Task: estimate the r²SCAN+rVV10 result for the reaction O-AlMe2* + H2O → O-AlMe(OH)* + CH4 (co-reactant's ligand exchange; following O-H* + AlMe3 → O-AlMe2* + CH4; the grafted Al is bonded to one O and one OH of the surface) on α-phase Al2O3(0001) surface after hydroxylation, with an areal density of bridging OH of 15.3 nm⁻² (1.37 nm² cell).
Answer: q_Bader of the reacting Al atom at the TS 2.53 e, q_Bader of the reacting C atom at the TS -0.53 e, q_Bader of the reacting O atom at the TS -1.33 e and q_Bader of the reacting H atom at the TS 0.50 e